Calculated properties

We ran r2SCAN+rVV10 on Al-doped tetragonal (P42/nmc) HfO2 with Al on 18.8% of cation sites and compensating vacancies on 4.69% of O sites (stress-free, Hf26Al6O61 SQS supercell, one configuration) (remark: the tetragonal cell is distorted, and is tetragonal only on average) and found that its mean Bader charge of Al is 2.59 e, its mean Bader charge of Hf is 2.72 e and its mean Bader charge of O is -1.42 e.